Relaxed structures from a DFT study of the aqueous cleavage of the Si-O bond of Si(OH)3-OSi(OH)3 (a cluster model of SiO2) by H3PO4; no further explicit waters

They can include metastable forms and fragments. Learned potentials proposed many of the starting structures.

The reactants' complex (9 H, 11 O, 1 P and 2 Si atoms, singlet), relaxed in B3LYP-D4 in a continuum of water:
23
pbc="F F F"
O -3.045 0.697 2.009
Si -1.858 0.211 1.014
O -1.966 0.888 -0.493
O -1.91 -1.394 0.777
O -0.474 0.695 1.723
Si 1.15 0.615 1.649
O 1.693 -0.91 1.518
O 1.673 1.389 0.283
O 1.683 1.314 3.014
O 1.671 0.067 -2.028
P 0.516 -0.996 -2.05
O -0.807 -0.329 -2.558
O 0.847 -1.916 -3.28
O 0.359 -1.685 -0.736
H -3.971 0.564 1.756
H -1.885 1.851 -0.587
H -1.182 -1.741 0.21
H 1.355 -1.389 0.724
H 1.414 2.313 0.131
H 2.636 1.409 3.165
H 1.729 0.601 -1.18
H -1.311 0.16 -1.842
H 1.682 -2.414 -3.22

The products' complex (9 H, 11 O, 1 P and 2 Si atoms, singlet), relaxed in B3LYP-D4 in a continuum of water:
23
pbc="F F F"
O -0.528 -1.748 -0.605
Si -1.895 -0.874 -0.902
O -3.133 -1.773 -1.448
O -2.141 -0.236 0.596
O -1.691 0.252 -2.05
Si 1.671 1.388 -0.451
O 2.762 2.584 -0.478
O 2.181 0.138 -1.347
O 0.276 1.946 -1.092
O 1.408 0.929 1.107
P 1.114 -0.186 2.184
O 1.216 -1.563 1.429
O -0.386 0.034 2.599
O 2.021 -0.12 3.339
H -0.153 -2.291 -1.317
H -3.457 -2.519 -0.92
H -2.88 0.379 0.731
H 3.616 2.485 -0.03
H 1.684 -0.695 -1.357
H -1.006 0.933 -1.86
H -0.182 2.697 -0.68
H 0.566 -1.706 0.684
H -1.062 -0.051 1.867

An intermediate (9 H, 11 O, 1 P and 2 Si atoms, singlet), relaxed in B3LYP-D4 in a continuum of water:
23
pbc="F F F"
O -0.402 0.367 -2.761
Si -1.57 -0.085 -1.72
O -2.212 1.11 -0.843
O -2.814 -0.718 -2.55
O -0.952 -1.287 -0.713
Si 0.331 -1.061 0.883
O 1.055 -2.378 0.218
O 1.439 -0.682 2.13
O -1.052 -1.243 1.759
O 1.933 2.445 -0.517
P 0.849 1.91 0.495
O 1.491 1.877 1.922
O 0.584 0.412 0.102
O -0.372 2.735 0.367
H 0.502 0.501 -2.438
H -1.626 1.768 -0.395
H -2.653 -1.394 -3.225
H 1.863 -2.664 0.672
H 1.465 -1.232 2.927
H -0.95 -1.139 2.717
H 2.808 2.02 -0.476
H 1.602 0.923 2.247
H -1.319 -2.183 -0.801

An intermediate (9 H, 11 O, 1 P and 2 Si atoms, singlet), relaxed in B3LYP-D4 in a continuum of water:
23
pbc="F F F"
O -1.56 1.5 2.036
Si -0.174 0.634 2.047
O 0.767 1.035 3.315
O -0.424 -0.993 2.175
O 0.557 0.789 0.614
Si 0.096 1.038 -0.962
O -1.185 0.133 -1.582
O 1.176 1.739 -1.999
O -0.847 2.42 -0.553
O 1.819 -3.057 -1.668
P 0.838 -2.04 -0.997
O -0.625 -2.378 -1.442
O 1.029 -2.421 0.498
O 1.145 -0.609 -1.344
H -1.673 2 1.198
H 0.87 1.969 3.555
H -0.7 -1.401 3.01
H -2.057 0.545 -1.486
H 1.058 2.696 -2.084
H -1.36 2.833 -1.262
H 1.9 -2.999 -2.637
H -1.106 -1.504 -1.6
H 0.457 -1.929 1.167
